{"formula": "monoclinic Pd3BaSi2", "sg": "C2/m", "xc": "HSE", "calculated band gap E_g [eV]": 0.00}